DFT results

rSCAN gives a nanosheet of ZrHfSe4 (biaxial strain ε∥ = +3%) (remark: doubtful) an electron effective mass m* of 0.39 m₀.
r2SCAN meta-GGA predicts that ZnCd2MgSe4 (Imm2, No. 44) has an electron effective mass m* of 0.13 m₀.
PBE+D3(BJ) predicts that 14H-SiC (biaxial ε∥ = +1.6%, (0001) plane) has an electron effective mass m* of 0.45 m₀. Experiment gives unstrained SiC (phase not stated) an electron mass of 0.6 m_e (mean value).
BLYP gives NbTaO5 (Pm, No. 6) (remark: doubtful) an electron effective mass m* of 0.54 m₀.
DFT (PBEsol) gives AlInO3 (C2/m, No. 12) an electron effective mass m* of 0.29 m₀.
LAK gives BaSrW2O8 (I-4) (remark: doubtful) an electron effective mass m* of 2.05 m₀.
DFT (PBE) gives GeSi2N4 (Pm) (+1% biaxial strain in the (001) plane) an electron effective mass m* of 0.39 m₀.
DFT-LDA gives alpha-MoTe2 (biaxial ε∥ = -0.75%, (0001) plane) an electron effective mass m* of 0.47 m₀.